crystal & symmetry & theory & remark & second-order elastic constant C11 [GPa] & second-order elastic constant C12 [GPa] & second-order elastic constant C13 [GPa] & second-order elastic constant C33 [GPa] & second-order elastic constant C44 [GPa] & second-order elastic constant C66 [GPa] \\
\hline
MgIn2S4 & Imma & PBE0 & in the model cell's axes, which needn't be the real crystal's & 130 & 38.5 & 65.0 & 98.8 & 42.2 & 16.9 \\
FeV2O4 & Fd-3m & PBE0 & in the listed cell's axes, as a mean over any domains of the calculated I4_1/amd structure & 241 & 160 & 160 & 241 & 86.0 & 86.0 \\
antiferroelectric potassium cyanide & - & optB86b-vdW & in the model cell's axes, which needn't be the real crystal's & 28.6 & 3.0 & 22.1 & 42.6 & 2.7 & 3.9 \\
monoclinic lithium azide & No. 12 & PBE & from a calculation that gave no moduli & 54.2 & 19.7 & 10.5 & 139 & 1.1 & 13.3 \\